PBEsol+DMFT predicts that orthorhombic MnTe2 (manganese ditelluride) (space group Pnnm) has a largest lasting moment of a d shell in the paramagnet of 1.303 μB, a largest instantaneous moment of a d shell of 2.204 μB and a mass enhancement of the quasiparticles of 3.248.
r2SCAN gives Sr2ZrPt3Sb4 (space group P-4m2) (+2.4% biaxial strain in the (001) plane) a volume of 25 Å³ per atom.
PBEsol predicts that monoclinic NiPd3Au3Al (space group C2/c) has a volume of 15 Å³ per atom.
HSE06 predicts that tetragonal Ti4NiAl5 (space group P4/mmm) has a density of states within about 0.2 eV of the Fermi level of 0.457 states/eV per atom.
TPSS predicts that tetragonal KNbO3 (potassium niobium oxide) (space group P4mm) (remark: doubtful: the cells may differ in a second way, such as a distortion that only some of them made, so their differences needn't come from the stated change) has a mean electron effective mass of 0.41 electron masses.
PBEsol+DMFT gives cubic MnAu2Sn (space group Fm-3m) (+1.5% strain along [111], no Poisson relaxation) a largest lasting moment of a d shell in the paramagnet of 3.813 μB and a largest instantaneous moment of a d shell of 3.893 μB.
MACE-MPA-0 (machine-learned potential) predicts that Sc3PtNi2 (space group P4/mmm) has a formation energy of -0.7 eV per atom.
AM05 gives trigonal Fe2In3 (space group P-3m1) (+2% (0001) biaxial strain) a density of states within about 0.2 eV of the Fermi level of 0.526 states/eV per atom, a spin polarisation near the Fermi level of -45.16 % and a largest spin moment on one atom of 2.283 μB.
LAK predicts that rhombohedral Fe2Cr3O8 (space group R3m) has a density of states within about 0.4 eV of the Fermi level of 0.380 states/eV per atom, a spin polarisation near the Fermi level of 99.73 % and a largest spin moment on one atom of 3.954 μB.
PET-OMAD-S (machine-learned potential) gives tetragonal Li3MgTl4 (space group P-4m2) a formation energy of -0.1 eV per atom.
HSE06 gives monoclinic Co4In3Sn3 (space group P2/c) a volume of 17 Å³ per atom.
r2SCAN gives tetragonal Ba2CaN2 (space group I4/mmm) (remark: doubtful) a formation energy of -0.4 eV per atom.